[r2SCAN+rVV10] a free-standing (101) film of 12 cation layers cut from non-polar orthorhombic (Pbcn) Hf0.5Zr0.5O2, indexed on a 4.9 × 5.7 × 5.2 Å cell, Hf and Zr in alternate planes, bare (remark: not checked against measurements; it may have no barrier to the lower form; only metastable): surface energy (mean of both faces) = 1.79 J/m2, relative energy with the bulk monoclinic (P21/c) phase set to zero = 512.1 meV per cation, energy relative to the most stable structure found for this film = 27 meV per cation, abs. face-to-face vacuum-level offset = 0.07 eV
[LDA on rescaled PBEsol geometries] Co in P63/mmc, (10-12) surface, unreconstructed, terrace ending in a close pair of planes, vicinal to (10-11), lowest-energy edge termination in PBEsol, whose least coordinated atom is Co with 7 neighbours (remark: not checked against measurements): surface energy = 3.26 J/m2; vs expt.: Co (phase not stated): mean surface energy = 2.282 J/m² (high temperature, printed temperature unit doubtful)
[r2SCAN on r2SCAN+rVV10 geometries] a free-standing (110) film of 6 cation layers cut from tetragonal (P42/nmc) HfO2, indexed on a 3.6 × 3.6 × 5.2 Å cell, with 2 × (O added as a peroxide) on each face per 26 Å² cell (remark: not checked against measurements; it may have no barrier to the lower form; only metastable): surface energy (mean of both faces, relative to the crystal and free O2 at 0 K) = 1.92 J/m2, excess energy over the bulk monoclinic (P21/c) polymorph and free O₂ molecules at 0 K = 666.2 meV per cation, abs. face-to-face vacuum-level offset = 0.01 eV